Calculated properties

Crystal; Case; Theory; Remark; Attacked-Ta Bader charge [e]; AIM charge on the departing nitrogen atom [e]
a-Ta3N5; reaction Ta-N + HCl → Ta-Cl + H-N of one molecule with one Ta-N bond, one 1.97 Å Ta–N bond, chosen for its low transition state, attacked Ta coordinated to 5 N, leaving N coordinated to 3 Ta, angles 100° and 135° to the bond, before the molecule is introduced; r²SCAN+rVV10; a learned potential made the glass; 2.56; -1.49